Crystal & Symmetry & Functional & Cell volume per atom [Å³/atom] \\
\hline
SnTiHfS6 & R3 & vdW-DF2 & 24.2 \\